Simulation summary

DFT (PBE) gives MoN (molybdenum mononitride) (P63/mmc, #194) (P = 8 GPa) a density of electronic states g(E) within roughly 0.2 eV on either side of the Fermi level of 0.380 states/eV per atom.
DFT (PBE) predicts that ordered Ti0.5Zr0.5O2 (I-4m2, #119) has a mean atomic volume of 13.1 Å³ per atom.